Relaxed structures from a DFT study of interstitial O near the interface of amorphous Al2O3 on amorphous InGa3Zn2O8

They can include metastable forms and reference structures, such as a clean host or a free molecule. Learned potentials proposed many of the starting structures, and made any amorphous part.

A periodic cell (Al52Ga30In10O159Zn20, charge -1, net moment 1 μB), relaxed in r2SCAN:
271
Lattice="11 0 0 0 11 0 0 0 25.3497" pbc="T T T"
Ga 8.363 3.897 0.242
O 7.87 9.356 0.237
O 0.29 9.895 0.297
In 2.522 3.883 0.433
Zn 7.569 0.319 0.707
Zn 3.618 0.644 0.682
O 5.625 7.183 0.772
Ga 9.589 9.069 0.936
Ga 5.542 5.223 0.973
Ga 3.431 7.328 1.03
O 5.793 3.171 1.215
O 3.683 5.455 1.159
O 8.943 5.454 1.167
In 10.974 6.175 1.244
O 1.508 7.71 1.205
O 8.965 2.804 1.625
O 2.995 2.265 1.672
Zn 10.912 2.86 1.701
O 3.297 10.076 1.742
O 0.357 0.978 1.776
Zn 1.444 9.68 1.919
O 8.985 10.534 2.141
O 6.268 0.325 2.163
O 0.772 4.458 2.326
O 9.861 7.773 2.334
Ga 6.017 2.062 2.625
O 5.987 5.476 2.822
Zn 8.294 6.354 2.794
O 3.915 7.791 2.813
O 7.259 7.953 3.148
Ga 10.287 0.355 3.169
Zn 8.674 3.591 3.324
Ga 5.61 7.255 3.357
Ga 2.805 1.984 3.454
Ga 3.843 9.823 3.476
In 7.282 9.981 3.452
O 0.37 9.803 3.61
O 4.631 2.5 3.875
Zn 4.765 4.538 3.941
O 0.96 6.715 3.896
O 7.243 2.375 3.978
Ga 10.697 8.044 3.975
O 2.841 0.314 4.126
Ga 1.26 4.804 4.078
O 9.958 1.824 4.284
O 8.688 5.175 4.324
Zn 2.799 7.127 4.413
O 5.428 9.748 4.394
O 1.728 2.928 4.557
O 3.093 5.187 4.685
O 8.633 10.625 4.942
O 2.991 8.91 5.091
Zn 1.603 10.306 5.146
O 5.151 7.192 5.194
Ga 8.27 1.452 5.267
Ga 5.475 2.384 5.581
O 5.879 4.208 5.65
O 9.976 7.934 5.633
Zn 10.68 2.873 5.833
O 0.491 4.667 5.815
Ga 4.712 8.857 6.02
O 6.633 1.1 6.2
In 7.779 4.947 6.24
Zn 4.774 5.83 6.449
O 8.745 2.807 6.53
In 2.4 3.837 6.541
Zn 10.711 6.273 6.629
O 4.004 2.409 6.722
In 9.008 9.458 6.685
O 0.483 10.277 6.656
O 4.566 10.449 7.029
O 6.974 9.046 7.166
O 0.911 2.383 7.386
O 1.31 7.07 7.397
O 9.166 5.657 7.514
Ga 6.356 10.757 7.569
Zn 1.502 0.528 7.729
O 3.56 5.093 7.743
O 6.274 5.956 7.691
Ga 0.792 8.739 7.743
O 4.207 8.033 7.851
O 8.604 0.136 8.092
Ga 4.408 1.896 8.432
In 7.985 2.216 8.506
O 10.063 8.872 8.496
Zn 2.823 6.711 8.69
Ga 3.843 9.781 8.675
O 6.086 1.212 8.771
O 1.988 9.559 8.828
O 3.109 0.73 8.896
In 6.141 7.763 8.88
Ga 5.447 4.793 9.003
Ga 0.297 2.678 9.139
O 7.116 3.98 9.194
Zn 8.756 5.159 9.351
O 9.61 3.181 9.546
O 4.448 3.28 9.642
O 5.551 9.768 9.558
O 0.145 0.812 9.656
O 1.522 3.909 9.704
Ga 9.497 10.847 9.756
O 7.847 7.17 9.931
O 4.855 6.234 10.018
Ga 9.561 7.839 9.958
O 10.254 6.201 10.231
Zn 1.816 0.009 10.331
O 2.053 7.003 10.539
O 8.199 0.978 10.585
Zn 6.266 0.286 10.654
Ga 2.974 3.311 10.713
O 9.758 9.432 11.01
In 0.854 5.371 11.212
O 2.941 9.808 11.291
O 2.348 1.719 11.435
In 9.126 2.622 11.645
Ga 4.434 6.352 11.829
Zn 7.565 6.423 11.794
O 3.132 4.7 11.919
Ga 2.15 8.285 11.875
O 8.463 4.691 12.037
O 5.929 7.738 11.969
O 5.201 1.095 12.061
O 0.074 3.461 12.107
Zn 3.564 0.21 12.478
Ga 0.984 1.648 12.736
O 5.842 5.632 12.824
Ga 9.811 9.051 12.873
O 10.189 1.174 12.97
O 3.387 7.432 12.965
O 8.43 7.841 13.005
O 0.592 8.322 13.007
O 0.669 5.677 13.329
Ga 5.998 2.026 13.411
O 7.75 2.521 13.366
O 1.851 0.114 13.465
Ga 6.696 8.45 13.511
Zn 3.362 3.948 13.686
Al 8.216 4.235 13.702
O 6.718 10.236 13.724
Al 0.273 4.084 13.89
O 1.572 2.842 14.018
O 5.242 3.608 13.967
Al 0.663 7.093 14.344
O 9.785 9.989 14.461
O 9.683 3.882 14.582
Ga 9.68 0.847 14.745
Al 5.747 5.357 14.725
O 7.596 5.509 14.743
Al 3.721 7.5 14.776
O 3.997 5.695 14.898
O 5.735 7.548 14.908
O 3.369 9.336 15.033
O 5.586 1.385 15.146
Al 2.006 10.511 15.093
Al 6.586 10.926 15.3
O 2.041 6.936 15.382
O 10.271 7.288 15.389
O 3.213 3.489 15.728
O 0.837 4.332 15.849
O 8.186 0.491 15.887
Al 1.6 2.56 15.88
Al 2.536 5.226 15.922
Al 8.619 6.585 15.866
O 2.379 0.966 16.023
O 10.709 1.91 15.969
O 8.212 8.362 16.021
Al 9.956 8.99 15.995
O 0.713 9.707 16.044
Al 4.851 2.822 16.053
O 5.868 4.253 16.34
Al 9.927 3.619 16.406
O 5.79 9.815 16.387
Al 6.497 8.14 16.646
Al 4.123 9.433 16.645
O 8.191 2.961 16.942
O 9.146 5.211 16.913
O 4.211 7.726 17.019
O 7.035 6.447 17.123
Al 7.362 4.568 17.235
Al 8.085 1.312 17.474
O 4.475 2.025 17.603
O 3.02 10.242 17.648
O 2.651 5.385 17.661
O 1.686 2.597 17.806
Al 1.26 9.675 17.752
Al 2.867 1.087 17.879
O 10.275 9.147 18.079
O 10.471 3.506 18.211
Al 3.012 7.056 18.151
O 1.53 8.02 18.248
O 6.662 0.645 18.278
Al 1.312 4.375 18.401
O 6.884 8.588 18.386
O 9.471 0.864 18.487
Al 0.064 1.828 18.52
O 1.007 0.23 18.59
O 0.24 5.77 18.636
Al 9.554 5.099 18.92
Al 7.387 6.927 18.877
O 7.621 4.817 19.023
Al 10.878 7.483 18.95
O 9.124 6.929 19.091
Al 5.285 1.628 19.156
Al 6.49 10.099 19.313
Al 9.558 10.278 19.328
O 3.559 1.001 19.627
O 4.861 9.395 19.703
O 3.585 6.845 19.791
O 6.092 2.971 20.11
O 2.004 4.263 20.103
O 6.1 6.5 20.052
O 0.591 1.92 20.249
O 8.055 10.051 20.199
Al 1.086 0.174 20.476
Al 6.314 4.759 20.465
O 5.859 0.526 20.591
O 2.244 9.799 20.61
O 9.88 4.742 20.659
O 0.303 7.57 20.676
Al 5.031 7.863 20.658
Al 3.919 10.555 20.658
Al 3.058 5.531 20.827
O 10.535 10.352 20.77
Al 1.404 3.048 21.265
O 4.487 4.645 21.396
Al 6.675 1.885 21.461
Al 0.129 5.886 21.496
Al 1.852 8.187 21.539
O 6.354 8.56 21.695
O 1.883 6.264 21.919
O 3.695 8.187 21.914
Al 7.71 9.568 21.879
O 8.36 2.356 21.984
O 7.305 4.904 22.02
Al 9.003 4.242 22.15
O 1.107 0.427 22.281
O 2.79 2.467 22.265
O 0.461 3.958 22.403
O 4.038 10.961 22.476
Al 10.729 10.19 22.591
Al 4.236 3.426 22.659
O 9.203 9.063 22.715
O 5.729 2.489 22.842
O 9.883 6.064 22.752
O 7.212 0.082 22.865
Al 2.588 0.834 23.049
O 0.93 8.853 23.049
Al 6.669 5.761 23.448
Al 8.526 1.34 23.457
O 5.095 6.385 23.494
Al 4.301 7.905 23.511
Al 5.486 10.794 23.531
Al 9.328 7.484 23.552
O 10.038 0.474 23.885
O 9.324 3.812 23.965
Al 0.091 3.965 24.086
O 7.67 7.101 24.067
O 5.451 9.146 24.191
O 4.113 3.494 24.427
O 2.168 0.553 24.705
O 2.966 8.01 24.663
Al 5.769 2.604 24.768
O 6.695 4.568 24.837
Al 1.141 8.392 24.791
O 5.181 0.872 24.895
O 7.598 1.912 24.867
O 0.982 5.162 25.005
O 10.351 7.704 24.992
O 0.556 2.592 25.102
Al 6.653 8.181 25.087
Al 0.456 0.747 25.245

A periodic cell (Al52Ga30In10O159Zn20, charge -1, net moment 1 μB), relaxed in r2SCAN:
271
Lattice="11 0 0 0 11 0 0 0 25.3497" pbc="T T T"
Ga 8.36 3.909 0.242
O 7.855 9.367 0.227
O 0.275 9.902 0.272
In 2.499 3.896 0.428
Zn 7.557 0.327 0.703
Zn 3.603 0.683 0.676
O 5.62 7.186 0.769
Ga 9.573 9.082 0.93
Ga 5.531 5.227 0.962
Ga 3.401 7.329 1.008
O 5.765 3.183 1.204
O 3.671 5.463 1.154
O 8.929 5.466 1.184
O 1.489 7.725 1.206
In 10.961 6.183 1.265
O 8.961 2.826 1.629
O 2.972 2.289 1.674
Zn 10.907 2.859 1.702
O 3.28 10.107 1.717
O 0.343 0.977 1.755
Zn 1.427 9.732 1.893
O 8.97 10.553 2.118
O 6.255 0.346 2.162
O 0.77 4.453 2.332
O 9.849 7.794 2.338
Ga 6.03 2.089 2.616
O 5.992 5.489 2.801
Zn 8.296 6.378 2.831
O 3.906 7.82 2.766
O 7.249 7.985 3.123
Ga 10.264 0.373 3.16
Zn 8.683 3.665 3.313
Ga 5.603 7.275 3.29
Ga 3.831 9.853 3.441
Ga 2.812 2.008 3.455
In 7.261 10.006 3.452
O 0.369 9.836 3.596
O 7.264 2.431 3.944
O 4.636 2.525 3.861
Zn 4.765 4.561 3.913
O 0.936 6.706 3.874
Ga 10.715 8.076 3.956
O 2.847 0.337 4.117
Ga 1.258 4.795 4.085
O 10.003 1.858 4.269
Zn 2.789 7.124 4.315
O 8.682 5.213 4.366
O 5.397 9.769 4.39
O 1.747 2.933 4.586
O 3.092 5.198 4.667
O 8.655 10.673 4.881
O 2.923 8.909 5.022
O 5.102 7.22 5.119
Zn 1.593 10.356 5.134
Ga 8.306 1.509 5.217
Ga 5.47 2.434 5.567
O 5.864 4.246 5.627
O 10.048 8.007 5.637
O 0.518 4.687 5.83
Zn 10.684 2.898 5.884
Ga 4.587 8.839 5.968
O 6.636 1.124 6.101
In 7.766 4.919 6.319
Zn 4.765 5.869 6.38
O 8.764 2.837 6.493
In 2.426 3.829 6.547
Zn 10.734 6.315 6.574
O 4.033 2.402 6.743
In 9.106 9.564 6.653
O 0.564 10.29 6.698
O 4.515 10.43 6.988
O 7.087 9.155 7.207
Ga 6.293 10.791 7.368
O 0.941 2.452 7.454
O 9.182 5.778 7.49
O 1.297 7.053 7.491
O 6.265 6.081 7.607
O 3.622 5.091 7.73
Zn 1.493 0.579 7.802
O 4.182 8.036 7.774
Ga 0.845 8.752 7.781
O 8.929 0.267 7.941
Ga 4.455 1.889 8.457
In 8.038 2.128 8.507
O 10.094 8.925 8.523
O 6.123 1.112 8.707
O 7.13 3.997 8.682
Zn 2.872 6.708 8.693
Ga 3.848 9.766 8.68
In 6.182 7.817 8.795
O 3.155 0.716 8.912
Ga 5.434 4.822 8.87
O 2.017 9.517 8.923
Ga 0.346 2.708 9.24
Zn 8.809 5.077 9.226
O 9.612 3.181 9.534
O 4.5 3.3 9.621
O 5.468 9.659 9.633
Ga 9.672 10.77 9.646
O 0.281 0.828 9.661
O 1.622 3.925 9.805
O 4.894 6.266 9.955
O 7.808 7.284 9.983
Ga 9.537 7.864 9.953
O 10.117 6.178 10.299
Zn 1.936 0.05 10.412
O 8.29 0.744 10.458
Zn 6.33 0.18 10.599
O 2.139 6.906 10.616
Ga 3.106 3.328 10.812
O 9.928 9.397 11.006
In 0.78 5.372 11.152
O 6.926 2.758 11.405
O 2.986 9.782 11.353
O 2.431 1.766 11.527
In 9.041 2.473 11.655
Zn 7.855 6.313 11.761
Ga 4.463 6.351 11.754
Ga 2.203 8.262 11.907
O 10.944 3.473 11.958
O 3.55 4.657 12.032
O 5.282 0.873 12.084
O 8.323 4.537 12.251
O 6.096 6.915 12.402
Zn 3.668 0.099 12.613
O 10.276 1.061 12.832
Ga 1.046 1.587 12.797
Ga 9.89 9.112 12.86
O 3.511 7.439 12.976
O 8.546 7.828 12.97
O 0.667 8.313 13.03
Ga 6.25 2.031 13.139
O 0.627 5.627 13.261
O 1.926 0.086 13.501
Ga 6.784 8.235 13.54
Al 0.026 4.043 13.653
O 6.659 10.021 13.739
O 8.081 2.166 13.767
O 6.01 3.765 13.786
Zn 4.124 4.164 13.774
Al 7.867 4.1 13.912
O 1.271 2.873 14.077
Al 0.722 7.028 14.281
O 9.753 10.029 14.449
Ga 9.444 0.963 14.609
O 9.597 4.093 14.664
O 7.545 5.631 14.843
Al 3.769 7.504 14.817
O 5.547 1.412 14.99
O 4.239 5.721 15.046
O 3.384 9.322 15.049
O 5.801 7.626 15.085
Al 2.008 10.491 15.13
Al 6.502 10.918 15.218
O 2.12 6.784 15.264
O 10.38 7.28 15.36
O 3.328 3.438 15.494
Al 5.916 5.796 15.64
Al 1.494 2.531 15.845
Al 8.821 6.503 15.769
O 8.093 0.364 15.92
O 10.581 1.917 15.923
Al 2.608 5.136 15.904
O 2.328 0.969 16.026
Al 9.995 9.007 15.951
Al 4.875 2.695 16.091
O 8.321 8.228 16.1
O 0.721 9.667 16.056
O 0.919 4.295 16.177
Al 9.903 3.588 16.427
O 5.787 9.862 16.446
O 5.867 4.142 16.516
Al 6.636 8.266 16.707
Al 4.125 9.416 16.678
O 8.18 2.885 16.972
O 9.058 5.199 16.983
O 4.117 7.707 16.994
O 6.742 6.413 17.192
Al 7.387 4.424 17.388
Al 8.07 1.216 17.47
O 4.432 1.946 17.608
O 2.745 5.345 17.644
O 2.984 10.224 17.638
O 1.657 2.535 17.817
Al 1.231 9.643 17.78
Al 2.802 1.052 17.896
O 10.283 9.127 18.117
O 10.413 3.475 18.242
Al 1.271 4.369 18.22
Al 2.983 7.023 18.155
O 1.508 7.983 18.246
O 6.642 0.641 18.337
O 6.935 8.595 18.439
O 9.459 0.823 18.499
O 0.99 0.207 18.611
Al 0.035 1.813 18.556
O 0.214 5.765 18.582
Al 7.339 6.888 18.917
Al 9.563 5.088 18.961
Al 10.851 7.463 18.956
O 7.6 4.804 19.104
O 9.084 6.901 19.103
Al 5.244 1.593 19.181
Al 6.481 10.104 19.375
Al 9.551 10.252 19.354
O 3.524 0.971 19.647
O 4.843 9.382 19.69
O 3.563 6.85 19.796
O 1.957 4.274 20.036
O 6.048 2.952 20.118
O 6.065 6.489 20.095
O 8.052 10.072 20.243
O 0.56 1.897 20.279
Al 1.073 0.155 20.494
Al 6.245 4.742 20.512
O 5.823 0.504 20.628
O 2.219 9.769 20.606
O 9.875 4.727 20.686
O 0.287 7.523 20.68
Al 5.001 7.859 20.669
Al 3.891 10.522 20.674
Al 3.02 5.509 20.786
O 10.529 10.325 20.791
Al 1.395 3.07 21.221
O 4.455 4.635 21.383
Al 6.649 1.872 21.471
Al 0.138 5.85 21.531
Al 1.832 8.163 21.538
O 6.333 8.58 21.687
O 1.895 6.256 21.922
O 3.681 8.205 21.917
Al 7.697 9.573 21.91
O 8.332 2.36 21.983
O 7.271 4.901 22.036
O 2.771 2.465 22.239
Al 8.961 4.237 22.153
O 1.1 0.394 22.296
O 0.502 3.991 22.402
O 4.013 10.954 22.488
Al 10.716 10.177 22.605
Al 4.205 3.424 22.657
O 9.187 9.061 22.738
O 5.706 2.498 22.842
O 9.875 6.052 22.773
O 7.195 0.091 22.882
Al 2.572 0.845 23.047
O 0.904 8.824 23.047
Al 8.513 1.355 23.462
Al 6.65 5.77 23.457
O 5.074 6.387 23.488
Al 4.284 7.91 23.511
Al 5.465 10.796 23.536
Al 9.319 7.478 23.562
O 10.022 0.487 23.883
O 9.316 3.801 23.954
Al 0.083 3.987 24.075
O 7.653 7.107 24.064
O 5.436 9.147 24.192
O 4.088 3.499 24.422
O 2.155 0.582 24.705
O 2.945 8.011 24.654
Al 5.754 2.613 24.763
O 6.688 4.576 24.836
Al 1.118 8.387 24.791
O 5.17 0.881 24.895
O 7.583 1.928 24.871
O 0.96 5.183 25.012
O 10.33 7.704 25.006
O 0.545 2.612 25.093
Al 6.643 8.189 25.087
Al 0.439 0.763 25.229

A periodic cell (Al52Ga30In10O159Zn20), relaxed in r2SCAN:
271
Lattice="11 0 0 0 11 0 0 0 25.3497" pbc="T T T"
O 7.851 9.367 0.221
Ga 8.352 3.933 0.256
O 0.265 9.896 0.271
In 2.493 3.905 0.428
Zn 7.551 0.32 0.709
Zn 3.582 0.695 0.681
O 5.598 7.194 0.738
Ga 9.567 9.074 0.935
Ga 5.526 5.23 0.95
Ga 3.413 7.337 0.988
O 5.77 3.187 1.205
O 3.669 5.468 1.152
O 8.919 5.485 1.203
O 1.494 7.72 1.187
In 10.959 6.188 1.274
O 8.949 2.85 1.641
O 0.344 0.979 1.741
O 2.969 2.305 1.676
Zn 10.896 2.859 1.713
O 3.276 10.104 1.698
Zn 1.429 9.7 1.884
O 8.965 10.547 2.12
O 6.256 0.353 2.172
O 0.76 4.455 2.342
O 9.852 7.796 2.357
Ga 6.032 2.097 2.62
O 3.911 7.832 2.748
O 6.006 5.505 2.778
Zn 8.301 6.39 2.868
Ga 10.279 0.361 3.133
O 7.247 7.999 3.115
Zn 8.663 3.718 3.312
Ga 5.605 7.286 3.274
Ga 3.838 9.869 3.417
Ga 2.818 2.037 3.458
In 7.265 10.015 3.461
O 0.369 9.827 3.586
O 7.269 2.453 3.943
O 4.641 2.551 3.865
Zn 4.768 4.586 3.885
O 0.954 6.723 3.858
Ga 10.719 8.072 3.981
O 2.864 0.359 4.09
Ga 1.253 4.826 4.087
O 10.028 1.842 4.23
Zn 2.809 7.136 4.305
O 8.69 5.231 4.417
O 5.394 9.8 4.386
O 1.736 2.942 4.599
O 3.095 5.201 4.664
O 8.652 10.675 4.903
O 2.917 8.929 5.003
O 5.079 7.242 5.096
Zn 1.598 10.387 5.087
Ga 8.342 1.524 5.179
Ga 5.501 2.499 5.565
O 5.887 4.305 5.582
O 10.089 8.008 5.686
Zn 10.761 2.887 5.811
O 0.535 4.718 5.842
Ga 4.581 8.868 5.941
O 6.673 1.197 6.117
In 7.79 4.897 6.402
Zn 4.824 5.884 6.362
O 8.86 2.814 6.462
In 2.46 3.876 6.53
Zn 10.723 6.295 6.665
In 9.087 9.56 6.668
O 0.601 10.36 6.667
O 4.065 2.448 6.75
O 4.492 10.467 6.962
O 7.044 9.193 7.124
Ga 6.27 10.832 7.307
O 0.978 2.481 7.444
O 1.313 7.073 7.513
O 9.211 5.712 7.635
O 6.31 6.128 7.604
Zn 1.589 0.633 7.715
O 3.669 5.115 7.734
O 4.183 8.07 7.745
Ga 0.88 8.796 7.702
O 8.888 0.236 8.011
In 8.062 2.135 8.406
O 6.997 3.882 8.404
Ga 4.495 1.935 8.463
O 10.166 8.976 8.486
O 6.133 1.095 8.707
Zn 2.903 6.745 8.662
In 6.177 7.875 8.727
Ga 3.849 9.803 8.657
Ga 5.428 4.84 8.835
O 3.168 0.766 8.897
O 2.027 9.545 8.888
Ga 0.357 2.739 9.2
Zn 8.831 5.064 9.395
O 9.609 3.163 9.552
O 5.431 9.668 9.645
O 0.246 0.891 9.72
O 4.547 3.308 9.678
Ga 9.656 10.819 9.682
O 1.629 3.937 9.819
O 4.966 6.285 9.941
O 7.861 7.682 9.892
Ga 9.65 7.918 9.905
Zn 1.903 0.052 10.339
O 10.217 6.274 10.365
Zn 6.326 0.166 10.539
O 8.253 0.861 10.527
O 2.323 6.905 10.695
Ga 3.114 3.325 10.818
O 9.964 9.466 11.004
O 7.625 4.89 11.06
In 0.844 5.378 11.208
O 2.978 9.813 11.308
O 2.495 1.73 11.522
Zn 7.552 6.762 11.564
In 9.271 2.338 11.66
Ga 4.249 6.458 11.663
O 5.351 1.007 12.014
O 0.04 3.453 12.037
O 3.493 4.681 12.036
Ga 2.163 8.35 11.95
O 8.434 4.287 12.132
O 5.859 7.195 12.355
Zn 3.713 0.156 12.493
Ga 1.128 1.509 12.799
Ga 9.842 9.138 12.849
O 10.363 0.95 12.867
O 8.395 7.957 12.951
O 0.598 8.311 13.011
O 3.372 7.47 13.053
O 0.673 5.609 13.3
Ga 6.216 1.786 13.396
O 2.031 0.027 13.512
O 8.068 2.04 13.623
O 6.049 3.634 13.571
Ga 6.644 8.372 13.566
Zn 4.186 4.17 13.735
Al 0.144 4.014 13.785
Al 7.833 4.032 13.845
O 6.521 10.161 13.831
O 1.357 2.761 14.067
Al 0.726 7.037 14.279
O 9.7 10.004 14.472
Ga 9.462 0.907 14.631
O 9.541 3.986 14.56
O 7.503 5.597 14.737
Al 3.727 7.501 14.85
O 4.228 5.713 15.005
O 5.534 1.408 15.139
O 5.791 7.64 15.114
O 3.408 9.297 15.137
Al 2.056 10.47 15.158
O 2.087 6.791 15.323
O 10.34 7.273 15.306
Al 6.474 10.897 15.399
O 3.323 3.444 15.494
Al 5.899 5.814 15.615
Al 8.776 6.497 15.701
Al 1.5 2.498 15.836
O 10.57 1.892 15.909
O 0.832 4.273 15.922
Al 2.547 5.114 15.863
O 8.089 0.37 15.963
Al 9.988 8.982 15.961
O 0.718 9.656 16.044
O 2.343 0.953 16.061
O 8.303 8.215 16.102
Al 4.811 2.723 16.18
Al 9.889 3.581 16.376
O 5.872 4.138 16.449
O 5.768 9.811 16.564
Al 6.641 8.226 16.752
Al 4.109 9.345 16.78
O 9.048 5.187 16.896
O 8.168 2.881 16.951
O 4.105 7.627 17.03
O 6.755 6.376 17.164
Al 7.387 4.429 17.351
Al 8.055 1.233 17.51
O 2.666 5.282 17.613
O 4.39 1.972 17.679
O 2.958 10.201 17.675
O 1.632 2.567 17.785
Al 1.207 9.629 17.78
Al 2.768 1.033 17.93
O 10.27 9.125 18.107
O 10.405 3.48 18.206
Al 2.93 6.958 18.153
O 1.481 7.959 18.233
O 6.617 0.633 18.341
Al 1.275 4.337 18.341
O 9.45 0.833 18.513
Al 0.011 1.813 18.546
O 6.937 8.539 18.48
O 0.98 0.221 18.589
O 0.211 5.738 18.585
Al 7.34 6.833 18.935
Al 9.557 5.062 18.962
Al 10.839 7.441 18.956
O 7.604 4.786 19.075
O 9.085 6.869 19.083
Al 5.221 1.569 19.226
Al 6.463 10.07 19.393
Al 9.544 10.253 19.353
O 4.808 9.359 19.647
O 3.484 0.947 19.68
O 3.536 6.798 19.783
O 6.056 2.917 20.14
O 1.957 4.252 20.079
O 6.04 6.439 20.082
O 8.048 10.09 20.234
O 0.557 1.906 20.26
Al 1.072 0.158 20.484
Al 6.226 4.703 20.531
O 5.798 0.467 20.632
Al 4.989 7.833 20.633
O 2.188 9.747 20.593
O 9.87 4.707 20.684
O 0.274 7.501 20.677
Al 3.866 10.476 20.681
Al 3.019 5.497 20.831
O 10.529 10.324 20.779
Al 1.38 3.041 21.261
O 4.45 4.604 21.393
Al 6.655 1.819 21.497
Al 0.124 5.837 21.545
Al 1.811 8.155 21.538
O 6.336 8.582 21.605
O 1.881 6.253 21.941
O 3.675 8.203 21.883
Al 7.689 9.574 21.898
O 8.334 2.354 21.988
O 7.266 4.888 22.033
Al 8.953 4.223 22.159
O 1.093 0.406 22.28
O 2.763 2.457 22.261
O 0.481 3.985 22.414
O 3.995 10.933 22.488
Al 10.707 10.182 22.599
Al 4.206 3.401 22.674
O 9.176 9.062 22.727
O 9.854 6.046 22.77
O 7.181 0.106 22.854
O 5.7 2.468 22.852
O 0.891 8.827 23.039
Al 2.564 0.83 23.051
Al 6.643 5.769 23.448
O 5.066 6.388 23.442
Al 8.518 1.362 23.475
Al 4.279 7.911 23.486
Al 5.451 10.806 23.536
Al 9.309 7.48 23.559
O 10.022 0.484 23.877
O 9.303 3.796 23.965
O 7.641 7.113 24.047
Al 0.069 3.982 24.092
O 5.448 9.143 24.147
O 4.093 3.498 24.433
O 2.942 8.016 24.631
O 2.143 0.57 24.703
Al 5.753 2.601 24.776
O 6.685 4.585 24.833
Al 1.111 8.385 24.784
O 5.157 0.873 24.903
O 7.576 1.915 24.878
O 0.948 5.184 25.016
O 10.32 7.7 25.003
O 0.541 2.609 25.096
Al 6.639 8.195 25.075
Al 0.433 0.759 25.232
